Calculated properties

According to DFT (r2SCAN), Tl3SiTe3 (P-1) has a bulk modulus of 15 GPa. According to DFT (r2SCAN), MgTi$_4$N$_5$ (No. 12) has a bulk modulus of 266 GPa. At the DFT (r2SCAN) level, Dy$_3$GaO$_6$ (No. 36) shows a bulk modulus of 157 GPa. At the r2SCAN+U level, Bi$_2$FeGaO$_6$ (No. 1) shows a bulk modulus of 84 GPa. According to r2SCAN+rVV10, zirconium silicon selenide (ZrSiSe) (No. 129) has a bulk modulus of 107 GPa. Measurements on it find a bulk modulus of 80 GPa (tetragonal P4/nmm, 298 K, Birch-Murnaghan fit, B0' = 16, high-pressure synchrotron XRD). According to DFT (r2SCAN), Rb$_2$Te$_2$ (No. 189) has a bulk modulus of 13 GPa. At the DFT (r2SCAN) level, Sc$_5$Hf$_3$N$_8$ (No. 166) shows a bulk modulus of 237 GPa. According to r2SCAN+rVV10, MgNiIn$_4$ (No. 140) has a bulk modulus of 67 GPa.